First-principles data

TlSn2Br5 in #140 by r2SCAN+rVV10 => effective electron mass mn* in the direction of lowest mass 0.31 m₀, m*_DOS,e 1.23 m₀, vertical energy gap from the conduction band edge to the next band up 0.78 eV, minimum interband spacing to the next-higher band over near-edge electron states 0.45 eV, energy separation between the CBM and the opposite-spin conduction band edge 0.00 eV, effective hole mass mh* along the direction of smallest mass 1.48 m₀
ordered CdSn0.5Si0.5As2 in #82, wavelength: 850, thickness: 800, diameter: 10, bias: 2.8, gap: HSE06, bands: hse06 by HSE06, with r2SCAN's spin-orbit correction => computed photodiode Eg 0.85 eV
Ba3Co2F12 in #224 by HSE06 => computed energy gap 5.4 eV
half-Heusler NbCoSb by r2SCAN => signed spin polarisation of the current (majority +, minority −) 96 %, minimum plasma frequency over all directions 3.02 eV, maximum directional plasma frequency ωp,max 3.02 eV, ρλ 14.2 10⁻¹⁶ Ω m², ρλ along the best axis 14.2 10⁻¹⁶ Ω m², (ρλ)_max (worst axis) 14.2 10⁻¹⁶ Ω m²
LuHf3NiRh3Bi4 in #160 by r2SCAN+rVV10 => net spin moment 0.0 μB per atom
KV4O9 in Pc by r2SCAN+U (remark: the magnetic order is undecided) => highest magnetic moment on any atom 0.68 Bohr magnetons, magnetization 0.06 T
Cs3TlTe3 in Cmce, temperature: 300 by Boltzmann equation in PET-MAD, on a structure that the potential relaxed and DFT didn't => MLIP-BTE ⟨κ_lat⟩ at room temperature 0.25 W/(m·K), BTE-calculated κ_latt in the direction of easiest heat flow at room temperature (ML interatomic potential) 0.26 W/(m·K), smallest principal value of the MLIP-based BTE lattice thermal conductivity tensor at room temperature 0.24 W/(m·K), MLIP-based Boltzmann-transport lattice thermal conductivity anisotropy (highest/lowest direction) at room temperature 1.10, isotopically pure mean κL at room temperature (MLIP, BTE) 0.25 W/(m·K), mode-averaged relative phonon linewidth ⟨Γ/ω⟩ (MLFF + BTE, 300 K) 5.70 %
CsK2ScTe3 in #12, temperature: 300 by Boltzmann equation in PET-MAD, on a structure that the potential relaxed and DFT didn't => MLIP-BTE fraction of phonon thermal conductivity arising from intermode tunneling at room temperature 30.94 %, proportion of heat-carrying phonon scattering due to 4-phonon interactions at room temperature (Peierls-Boltzmann equation, machine-learning force field) 29.7 %, thermal-conductivity-weighted median phonon mean free path at room temperature from the BTE with a machine-learning interatomic potential 4.9 nm, κph(300 K) along a from Boltzmann transport with a machine-learned force field 0.37 W/(m·K), κL along b at room temperature (BTE, MLIP) 0.22 W/(m·K), MLIP-based BTE lattice thermal conductivity along c at room temperature 0.30 W/(m·K)